compound; symmetry; theory; result
orthorhombic Pd2Sn3Y3; Cmcm; r2SCAN; V/N 23.6 Å³ per atom
hexagonal GeMn3Ti2; P63/mmc; r2SCAN; "optical absorption per unit volume of a small spherical particle in water between 400 and 700 nm 12 μm²/μm³; optical absorption per unit volume of a small spherical particle in water between 700 and 1350 nm 4.0 μm²/μm³"